DFT-r2SCAN run on Rh3Ni3Zr2 (Pmmm) finished: theoretical E_gap = 0.00 eV
r2SCAN+rVV10 run on In2SiS3 (P-1) finished: calculated density = 3.91 g/cm³, decomposition energy ΔE_d (compound minus competing phases) = 90 meV atom⁻¹, cohesive energy E_c = 3.79 eV atom⁻¹
DFT-r2SCAN run on Cu2RuY3 (P-3m1), (11-20) surface plane, slab: large finished: r²SCAN adsorption energy of Cl = -2.94 eV, OH adsorption energy (r2SCAN) = -2.38 eV, atomic chlorine adsorption energy minus OH adsorption energy from the r²SCAN meta-GGA = -0.552 eV
r2SCAN+U, scaled to measurement run on BeCaO2 (P3_121) finished: r²SCAN+U emission energy E_em of Mn²⁺ = 2.20 eV